Relaxed structures from a DFT study of these cases:
- Co(CO)3(NO) adsorbed on amorphous SiO2 with 4.1 OH per nm²
- the reaction Co(CO)3(NO) → Co(CO)2(NO)* + CO on amorphous SiO2 with 4.1 OH per nm²

They can include metastable forms and reference structures, such as a clean host or a free molecule. Learned potentials proposed many of the starting structures, and made any amorphous part.

A slab (C3CoH12NO64Si29), relaxed in r2SCAN+rVV10 with the first 34 atoms held:
110
Lattice="12.0481 0 0 -0.1842 12.0409 0 0 0 30" pbc="T T F"
H 6.495 8.504 6
H 1.397 2.37 6.221
H 5.891 4.253 6.189
H 11.44 11.547 6.235
O 0.269 11.591 6.618
O 0.771 2.226 6.933
O 8.161 3.645 7.092
H 10.633 4.226 7.212
Si 6.606 3.958 7.436
Si 6.571 8.685 7.449
Si 0.771 0.764 7.654
O 7.192 10.182 7.744
H 2.94 4.14 7.884
Si 9.444 3.98 8.027
O 5.941 2.668 8.148
O 7.549 7.546 8.092
O 5.076 8.57 8.086
O 2.237 0.405 8.21
O 6.488 5.182 8.481
O 9.145 0.083 8.704
O 11.695 0.874 8.784
O 9.067 5.368 8.81
O 3.884 10.753 8.875
O 9.703 2.679 8.951
Si 7.654 6.183 8.968
Si 7.948 10.878 9.001
Si 3.326 0.06 9.346
Si 10.2 1.178 9.301
Si 4.285 9.267 9.312
O 8.806 9.659 9.647
O 2.968 8.441 9.835
O 6.863 11.426 10.101
O 5.329 9.28 10.562
O 2.308 11.819 10.685
Si 3.015 4.295 9.331
O 3.008 5.89 9.471
O 4.472 1.164 9.662
Si 5.368 2.514 9.671
O 4.386 3.746 9.982
O 1.807 3.592 10.159
O 7.316 6.416 10.536
Si 2.847 7.024 10.578
O 6.529 2.623 10.815
O 10.359 1.091 10.901
Si 9.199 9.467 11.212
O 1.404 6.795 11.289
O 10.692 9.979 11.477
O 11.732 3.271 11.563
O 4.126 7.038 11.588
Si 1.299 3.311 11.672
O 8.998 7.953 11.711
Si 7.115 11.488 11.707
O 9.052 3.18 11.768
Si 10.456 2.353 11.919
Si 4.958 8.41 11.914
O 7.98 0.859 12.02
Si 7.622 2.43 12.004
Si 7.649 7.082 11.964
Si 2.015 0.285 12.141
O 8.185 10.358 12.101
O 1.956 1.92 12.226
O 0.34 11.78 12.357
O 6.404 7.999 12.49
O 1.687 4.577 12.648
O 5.879 11.337 12.741
Si 1.172 6.127 12.753
Si 11.45 10.551 12.782
O 4.893 4.397 12.925
O 3.974 9.269 12.857
O 7.922 6.051 13.174
O 0.266 9.292 13.31
O 2.771 11.635 13.268
O 10.716 1.807 13.409
O 11.708 6.15 13.355
O 7.175 2.74 13.529
O 1.97 7.161 13.735
O 10.396 11.179 13.859
N 4.635 4.432 14.044
Si 3.372 10.29 13.962
Si 1.18 8.459 14.363
Si 5.957 11.291 14.395
Si 10.333 0.64 14.463
H 8.027 10.459 14.629
Si 8.219 6.49 14.726
O 9.68 7.226 14.733
O 8.772 0.871 14.8
Si 11.171 6.641 14.832
Si 7.444 1.828 14.873
O 2.278 9.513 14.879
O 7.119 10.26 14.884
O 4.57 10.7 14.944
O 6.25 0.743 14.974
H 7.008 8.366 15.138
O 7.077 7.421 15.351
O 0.136 7.786 15.411
Co 4.053 4.591 15.571
O 8.343 5.154 15.649
C 2.403 4.028 15.728
O 11.282 0.71 15.767
O 1.313 3.662 15.816
O 11.068 5.369 15.847
H 11.815 4.763 15.918
H 9.257 5.001 15.947
H 7.643 3.704 16.024
C 4.02 6.303 16.086
O 7.465 2.752 16.171
H 11.23 1.468 16.351
O 3.97 7.401 16.383
C 4.771 3.814 17.031
O 5.135 3.337 17.998

A slab (H12O60Si29), relaxed in r2SCAN+rVV10 with the first 34 atoms held:
101
Lattice="12.0481 0 0 -0.1842 12.0409 0 0 0 30" pbc="T T F"
H 6.495 8.504 6
H 1.397 2.37 6.221
H 5.891 4.253 6.189
H 11.44 11.547 6.235
O 0.269 11.591 6.618
O 0.771 2.226 6.933
O 8.161 3.645 7.092
H 10.633 4.226 7.212
Si 6.606 3.958 7.436
Si 6.571 8.685 7.449
Si 0.771 0.764 7.654
O 7.192 10.182 7.744
H 2.94 4.14 7.884
Si 9.444 3.98 8.027
O 5.941 2.668 8.148
O 7.549 7.546 8.092
O 5.076 8.57 8.086
O 2.237 0.405 8.21
O 6.488 5.182 8.481
O 9.145 0.083 8.704
O 11.695 0.874 8.784
O 9.067 5.368 8.81
O 3.884 10.753 8.875
O 9.703 2.679 8.951
Si 7.654 6.183 8.968
Si 7.948 10.878 9.001
Si 3.326 0.06 9.346
Si 10.2 1.178 9.301
Si 4.285 9.267 9.312
O 8.806 9.659 9.647
O 2.968 8.441 9.835
O 6.863 11.426 10.101
O 5.329 9.28 10.562
O 2.308 11.819 10.685
Si 3.017 4.295 9.329
O 3.018 5.892 9.453
O 4.471 1.164 9.66
Si 5.367 2.514 9.669
O 4.385 3.746 9.988
O 1.809 3.598 10.158
O 7.321 6.419 10.536
Si 2.854 7.018 10.567
O 6.532 2.624 10.807
O 10.35 1.094 10.902
Si 9.197 9.473 11.215
O 1.409 6.779 11.27
O 11.73 3.274 11.55
O 10.683 9.995 11.501
O 4.135 7.026 11.574
Si 1.298 3.309 11.67
O 9 7.96 11.716
Si 7.106 11.491 11.705
O 9.045 3.178 11.782
Si 10.454 2.359 11.917
Si 4.96 8.401 11.91
O 7.962 0.862 12.037
Si 7.609 2.435 12.01
Si 7.654 7.083 11.965
Si 2.012 0.28 12.143
O 8.179 10.362 12.104
O 1.95 1.914 12.218
O 0.336 11.781 12.373
O 6.406 7.999 12.49
O 1.687 4.569 12.651
Si 1.177 6.121 12.738
O 5.862 11.322 12.724
O 3.962 9.254 12.845
Si 11.425 10.575 12.814
O 7.938 6.051 13.169
O 11.711 6.143 13.339
O 2.766 11.62 13.269
O 10.732 1.823 13.407
O 0.223 9.314 13.368
O 7.124 2.76 13.519
O 1.961 7.172 13.709
O 10.366 11.227 13.879
Si 3.369 10.272 13.956
Si 1.171 8.451 14.367
Si 5.949 11.277 14.376
Si 10.294 0.7 14.476
H 8.008 10.403 14.461
Si 8.234 6.457 14.729
O 8.735 0.937 14.805
Si 11.194 6.602 14.83
O 9.702 7.179 14.758
O 6.216 0.73 14.947
Si 7.373 1.853 14.872
O 2.281 9.494 14.883
O 7.136 10.267 14.852
O 4.574 10.668 14.937
H 7.025 8.334 15.138
O 7.109 7.397 15.37
O 0.151 7.748 15.421
O 8.345 5.104 15.628
O 11.226 0.943 15.779
O 11.111 5.309 15.824
H 11.851 4.704 15.91
H 9.252 4.921 15.921
H 7.533 3.699 16.067
O 7.307 2.755 16.183
H 10.915 0.636 16.631
